DFT results

We ran PBEsol on orthorhombic HgMg7Se6Te2 in Amm2, no. 38 and found that its computed Eg is 1.40 eV.